Mg2PSe [Cmmm]
functional: r2SCAN
bulk modulus: 59 GPa